| Compound | Symmetry | Case | Method | Remark | Result |
|---|---|---|---|---|---|
| HfO2 | Pca21 | N on O's site next to Si on Hf's site, charge 0, spin 1/2, on the O site with 3 Hf at a mean 2.10 Å, about C1 symmetry, nucleus: O with 1 Si at 1.73 Å and 2 Hf at 2.19 to 2.46 Å, 2.4 Å from the atom with the most spin | r2SCAN on HSE06 geometries | this charge is never the stable one; the electron may be partly the host's own; in a test radical the isotropic part was over 25% off the all-electron value | ¹⁷O A_iso -32.8 MHz; ¹⁷O anisotropic hfi parameter (A∥ − a)/2 -13.6 MHz |
| alpha-Al2O3 | R-3c, no. 167 | Ge substitutional on Al neighboring a Zr substitutional on Al (Ge_{Al}–Zr_{Al}), charge -1, spin 1/2, about C3 symmetry, nucleus: O with 4 Al at 1.86 to 1.98 Å, 3.03 Å from the atom with the most spin, mean of 3 alike | DD-PBE0 on HSE06 geometries | - | ¹⁷O A_iso -18.3 MHz; ¹⁷O anisotropic hfi parameter (A∥ − a)/2 -2.33 MHz; oxygen-17 quadrupole coupling constant (QCC) 2.26 MHz; Voronoi spin population of the atom 0.028 electrons |
| HfZrO4 | Pc, no. 7 | Ag substitutional on Hf (Ag_{Hf}), polar orthorhombic phase, Hf and Zr in alternate (001) planes, charge +1, spin 1, about C1 symmetry, nucleus: O with 1 Ag at 2.06 Å, 1 Hf at 2.20 Å and 2 Zr at 2.20 to 2.34 Å, 2.52 Å from the atom with the most spin | r2SCAN on HSE06 geometries | a lower, rearranged state exists; in a test radical the isotropic part was over 25% off the all-electron value | ¹⁷O A_iso -12.2 MHz; ¹⁷O anisotropic hfi parameter (A∥ − a)/2 -5.66 MHz |